First-principles data

zinc-blende CdSe / DFT-HSE06 / calculated band gap 1.52 eV [measured: band gap = 1.7 eV (zincblende, 300 K)]
orthorhombic LiMgAlO$_3$ (space group No. 44) / DFT-HSE06 / calculated band gap 7.04 eV
Tm2RuIr3 (space group P63/mmc) / DFT-r2SCAN / formation energy -0.82 eV per atom
anti-ThCr2Si2-type La$_2$BiO$_2$ / DFT-r2SCAN / resistivity times mean free path 28.7 10⁻¹⁶ Ω m² / resistivity times mean free path, along the best axis 19.1 10⁻¹⁶ Ω m² / spin polarisation of the current, negative for the minority spin 0.00 %
Be3SeS2 (space group Cmc21) / DFT-HSE06 / net magnetic moment 0.00 μB per atom
tetragonal TeO$_2$ (space group No. 141), wavelength: 193 / HSE06 with independent particles, at long wavelengths / long-wave refractive index by independent particles on HSE06's bands 3.08 / long-wave birefringence by independent particles on HSE06's bands 0.920 [measured: TeO2 (paratellurite, P41212): refractive index = 2.41 (single crystal); TeO2 (tellurite, Pbca): size of the birefringence = 0.35 (single crystal, at 671 nm)]
tetragonal Pb$_2$TiO$_4$ (space group No. 135) / DFT-r2SCAN / calculated band gap 2.13 eV
monoclinic Ni$_2$(PO$_4$)F (space group No. 9) / DFT-r2SCAN / net magnetic moment 0.00 μB per atom